{"compound": "H monomer on Rh(100)", "method": "transition-state theory on PBEsol with r2SCAN+rVV10's prefactor", "remark": "the same calculation in r2SCAN+rVV10 missed its lab check on barriers; only a scale, as the barrier is under 3 kT", "rate constant k_hop(25 °C) per path, easiest direction [s⁻¹]": 1.8e+13, "rate constant k_hop(100 °C) per path, easiest direction [s⁻¹]": 1.6e+13, "rate constant k_hop(250 °C) per path, easiest direction [s⁻¹]": 1.5e+13, "rate constant k_hop(400 °C) per path, easiest direction [s⁻¹]": 1.5e+13}
{"compound": "Mg monomer on Al(111)", "method": "transition-state theory on RPBE with r2SCAN+rVV10's prefactor", "remark": "the same calculation in r2SCAN+rVV10 missed its lab check on barriers; only a scale, as the barrier is under 3 kT", "rate constant k_hop(25 °C) per path, easiest direction [s⁻¹]": 7e+11, "rate constant k_hop(100 °C) per path, easiest direction [s⁻¹]": 8.6e+11, "rate constant k_hop(250 °C) per path, easiest direction [s⁻¹]": 1.1e+12, "rate constant k_hop(400 °C) per path, easiest direction [s⁻¹]": 1.2e+12}